## Si(001)-(2×1) slab with the remaining surface sites passivated by hydrogen, band of the scissor of SiH2 bonded to two Si (one mode per cell) at the reacting site before the step Cl* + H* → HCl(g) (with one atom from each of two neighbouring top atoms that aren't dimerised (SiH-Cl and SiH-H); each site atom also has an outer H), 2.4 nm² cell
DFT (PBEsol) results
remark: not checked against measurements
IR intensity per cell with the field normal to the surface: 14 km/mol

## OH-terminated α-cristobalite SiO2(101) with 4.9 single Si-OH groups per nm², band of the rock of CH2 bonded to C and Si (mixed with the rock of CH3 bonded to C; rock of CH2 bonded to two C; one mode per cell) at the reacting site after the step O-H* + Si(nPr)Cl3 → O-Si(nPr)Cl2* + HCl, 1.6 nm² cell
r2SCAN+rVV10 results
remark: not checked against measurements; the product may have lower forms
IR intensity per cell with the field normal to the surface: 0.9 km/mol